Calculated properties

Calculations on Pd2PTe3 (space group P-3m1, trigonal) with DFT-PBEsol (remark: without LO-TO splitting) yield a highest zone-center phonon of 240 cm-1. With DFT-PBEsol, we obtain for Sr3Sc2O6 (space group I4/mmm, tetragonal) an electron effective mass of 1.31 m_e. Calculations on Ba2TlPCl2 (space group P-6m2, hexagonal) (+4.5% biaxial strain in the (0001) plane, other dimensions held) with MS2 yield an energy relative to the unstrained cell of 26.19 meV/atom and a mean in-plane stress, positive in tension of 2.607 GPa. With r2SCAN+D3(BJ)+SOC, we obtain for C2Br3N (space group P21/c) (at 1.5 GPa) a volume of 22.9 Å³/atom. With rev-vdW-DF2, we obtain for NaHTe (space group P4/nmm) a formation energy of -0.34 eV/atom. Calculations on Na2PtC6N6 (space group P-31m, trigonal) (+0.5% biaxial strain in the (0001) plane) with DFT-PBEsol yield an energy relative to the unstrained cell of -0.001 meV/atom and a mean in-plane stress, positive in tension of 0.097 GPa. With Stillinger-Weber (force field), we obtain for HgZnSTe (space group R3m, rhombohedral) an elastic constant C44 of 21.65 GPa, a Poisson's ratio (Hill average) of 0.336, a longitudinal speed of sound in a polycrystal of 3.809 km/s, a transverse speed of sound in a polycrystal of 1.893 km/s and an elastic Debye temperature of 211.8 K. With HISS+SOC, we obtain for In8As7Sb (space group P-4m2, tetragonal) a calculated smallest direct gap of 0.536 eV. Calculations on MnPt2Cd (space group P4/mmm) with HISS yield a calculated band gap of 0.00 eV. With MACE-MPA-0 (machine-learned potential), we obtain for V2Pd3Au3 (space group Fmmm) a bulk modulus of 151 GPa. Calculations on Pt3S2Se2Te2 (space group P3m1, trigonal) (+3% uniaxial strain along [11-20]) with r2SCAN+rVV10 yield a density of states within about 0.2 eV of the Fermi level of 0.260 states/eV per atom, an energy relative to the unstrained cell of 6.829 meV/atom and a uniaxial stress, positive in tension of 3.414 GPa. With SevenNet-l3i5 (machine-learned potential), we obtain for Ta2TiMo9 (space group Immm, orthorhombic) a shear modulus (Hill average) of 50.07 GPa, a Young's modulus (Hill average) of 140.2 GPa, a Poisson's ratio (Hill average) of 0.400, a longitudinal speed of sound in a polycrystal of 5.258 km/s, a transverse speed of sound in a polycrystal of 2.145 km/s and an elastic Debye temperature of 285.8 K. Calculations on Al5As2Sb3 (space group R-3m) (+1% uniaxial strain along [0001]) with DFT (r2SCAN) yield a volume of 21.4 Å³/atom. With optPBE-vdW, we obtain for LaAuS2 (space group Pc, monoclinic) a hole mass (harmonic mean over directions) of 0.961 m_e. With N12, we obtain for In3GaAs2Sb2 (space group Amm2, orthorhombic) (+2% biaxial strain in the (010) plane) an energy relative to the unstrained cell of 6.670 meV/atom and a mean in-plane stress, positive in tension of 1.799 GPa. Calculations on MgCo2Zn3Si2 (space group P3m1, trigonal) with DFT (r2SCAN) yield a formation energy of -0.20 eV/atom. With vdW-DF3-opt2, we obtain for VZnGa2 (space group I-4m2, tetragonal) (+1.2% uniaxial strain along [001]) a density of states within about 0.2 eV of the Fermi level of 0.478 states/eV per atom, a mean Fermi velocity of 3.766 10⁵ m/s, an energy relative to the unstrained cell of 1.221 meV/atom and a uniaxial stress, positive in tension of 2.284 GPa. Calculations on Ti4C2PSe (space group P-6m2) with DFT-PBEsol yield an elastic constant C33 of 360.6 GPa, an elastic constant C44 of 174.3 GPa, a Poisson's ratio (Hill average) of 0.213, a longitudinal speed of sound in a polycrystal of 8.296 km/s, a transverse speed of sound in a polycrystal of 5.008 km/s and an elastic Debye temperature of 707.9 K. With rev-vdW-DF2, we obtain for Ta4SiC5 (space group R3m, rhombohedral) a volume of 12.7 Å³/atom. With DFT-PBEsol, we obtain for Mn2Fe3Co2 (space group Cm, monoclinic) a density of states within about 0.2 eV of the Fermi level of 1.501 states/eV per atom, a spin polarisation near the Fermi level of 12.95 % and a largest spin moment on one atom of 2.268 μB. Calculations on CrCo7 (space group P4/mmm, tetragonal) (-3% biaxial strain in the (001) plane) with DFT (r2SCAN) (remark: doubtful) yield an energy relative to the unstrained cell of 14.38 meV/atom and a mean in-plane stress, positive in tension of -7.739 GPa. With rev-vdW-DF2, we obtain for As2TeSeBr2 (space group Pm) (remark: doubtful) an electron effective mass of 0.23 m_e. Calculations on Ti2Fe2RhCuAl2 (space group P-4m2, tetragonal) with PET-OMat-S (machine-learned potential) yield a shear modulus (Hill average) of 86.87 GPa, a Young's modulus (Hill average) of 222.1 GPa, an elastic constant C11 of 292.5 GPa, an elastic constant C12 of 95.62 GPa, an elastic constant C13 of 115.6 GPa and an elastic constant C33 of 265.4 GPa. With PET-OMAD-S (machine-learned potential), we obtain for SrSn2Se3 (space group Immm, orthorhombic) a shear modulus (Hill average) of 17.71 GPa, a Young's modulus (Hill average) of 47.24 GPa, a Poisson's ratio (Hill average) of 0.334, a longitudinal speed of sound in a polycrystal of 3.559 km/s, a transverse speed of sound in a polycrystal of 1.778 km/s and an elastic Debye temperature of 196.1 K. Calculations on an isolated sheet of SnInBiTe4 with HSEsol yield a calculated band gap of 0.53 eV. Calculations on Cu3TaS3Te (space group R3m, rhombohedral) (+2% uniaxial strain along [1-100]) with B3LYP yield a calculated smallest direct gap of 3.490 eV. With PET-MAD-S 1.6 (machine-learned potential), we obtain for MgGaBSe2STe (space group P1, triclinic) a bulk modulus of 45 GPa. With PBE0, we obtain for RbK2Cu3P2 (space group R-3m, rhombohedral) a calculated band gap of 2.84 eV. Calculations on InB2Sb3 (space group Imm2, orthorhombic) with DFT (r2SCAN) yield a density of states within about 0.2 eV of the Fermi level of 0.054 states/eV per atom. With vdW-DF2, we obtain for WMo2TaSe8 (space group P3m1, trigonal) a formation energy of -0.56 eV/atom. Calculations on WHfTe4 (space group Cm, monoclinic) (on the lattice of WVTe4) with rVV10 yield a density of states within about 0.2 eV of the Fermi level of 0.623 states/eV per atom. With DFT (r2SCAN), we obtain for YAlGeO5 (space group Pbam, orthorhombic) (+2.25% shear strain between [100] and [001]) (remark: doubtful) a hole mass (harmonic mean over directions) of 1.750 m_e.